First-principles data

Task: estimate the DFT-r2SCAN result for the (110) facet of Zn2I3Br3 in C2.
Answer: γ_surf 0.18 J/m2

Task: estimate the DFT-HSE06 result for Mg6(NO3)(OH)7F4 in P2_1.
Answer: calculated minimum direct band gap 4.95 eV

Q: What does linear response in r2SCAN give for Zr5TiN6 in C2/m?
A: The λ_ep is 0.88.

Q: What does r2SCAN, from the optical spectrum give for BaBi2 in I4/mmm?
A: The plasma frequency ω_p of the free electrons is 5.81 eV.

Task: estimate the HSEsol result for LiCuGe2Te3 in Cm.
Answer: calculated minimum direct band gap 1.28 eV, calculated fundamental gap including spin–orbit effects 1.06 eV, density ρ 6.03 g cm⁻³ and energy relative to competing phases 81 meV atom⁻¹

Task: estimate the G0W0 from r2SCAN result for Cu2In3Ga in P-4m2.
Answer: G0W0 electron lifetime at 2 eV 13.4 fs, electron IMFP at 2 eV (G0W0) 16.8 nm, electron IMFP at 5 eV (G0W0) 4.1 nm, G0W0 hole lifetime at 2 eV 11.3 fs and hot-hole inelastic mean free path λ_h at 2 eV from one-shot GW 10.8 nm

Task: estimate the r2SCAN+U result for CmVO4 in I4_1/amd.
Answer: thermal-conductivity-weighted median phonon mean free path Λ_50 at 600 K (Boltzmann transport, r2SCAN with Hubbard U) 23.5 nm and four-phonon scattering fraction for heat-carrying modes at 600 K from the Boltzmann transport equation with r2SCAN+U 14.6 %

Q: What does r2SCAN+U give for Ca3YbVO5 in Cm (temperature: 300) (remark: without scattering by spins)?
A: The largest eigenvalue of κ_lat (r2SCAN+U, phonon BTE, T = 300 K) is 10.24 W m⁻¹ K⁻¹, the orientation-averaged κ_ph at room temperature with all elements monoisotopic (Boltzmann transport, r2SCAN with a Hubbard U correction) is 9.92 W m⁻¹ K⁻¹, the κ_ph,a (300 K, r2SCAN+U BTE) is 9.44 W m⁻¹ K⁻¹, the lattice contribution to the thermal conductivity along b at room temperature (Peierls–Boltzmann equation, r2SCAN with a Hubbard U correction) is 10.24 W m⁻¹ K⁻¹ and the c-axis lattice thermal conductivity at room temperature from the Boltzmann transport equation with r2SCAN+U is 9.83 W m⁻¹ K⁻¹.

Task: estimate the Boltzmann equation in r2SCAN, with Y's mass set to 157.2 result for GdYAl2O6 in Pmn2_1 (temperature: 300, mass of: Y, mass: 157.2).
Answer: mean relative phonon linewidth at room temperature (BTE, r2SCAN, one element's mass changed) 1.74 %, off-diagonal share of the phonon thermal conductivity at room temperature from r2SCAN Boltzmann transport with one atomic species assigned a different mass 6.43 %, 4-phonon to total scattering rate ratio τ_4ph⁻¹/τ_tot⁻¹ for heat-carrying modes with one element's mass rescaled (phonon BTE, r2SCAN, 300 K) 4.4 % and phonon MFP at 50% κ_L accumulation at room temperature from the r2SCAN BTE with the atomic mass of one element modified 93.5 nm

Q: What does HSE06+D3 give for RbZnInAs2 in Pnma?
A: The calculated minimum direct band gap is 0.84 eV, the density ρ is 5.59 g cm⁻³ and the energy relative to competing phases is -37 meV atom⁻¹.

Task: estimate the DFT-HSE06 result for RbGdTi2O6 in Cmc2_1 (remark: the magnetic order is undecided).
Answer: total magnetic moment per atom 0.00 μB per atom

Q: What does DFT-HSE06 give for half-Heusler NbIrGe?
A: The calculated minimum direct band gap is 1.95 eV, the calculated fundamental gap including spin–orbit effects is 1.26 eV, the density ρ is 11.21 g cm⁻³ and the energy relative to competing phases is -190 meV atom⁻¹.